Simulation summary

1. B1 sodium hydride, +1% biaxial strain in the (001) plane: PBE computed minimum direct energy gap 4.582 eV
2. ordered Rb0.4K0.6Cl (C2/m), -2% biaxial strain in the (001) plane: PBE0@PBE computed minimum direct energy gap 7.468 eV
3. TaNbC2 (P-6m2): SCAN density of states within about 0.2 eV of the Fermi energy 0.804 states/eV per atom, mean Fermi velocity ⟨vF⟩ 3.419 10⁵ m/s
4. ordered GeS0.5Se0.5, two-dimensional (2D) nanosheet: LDA (VWN) computed E_gap 1.1 eV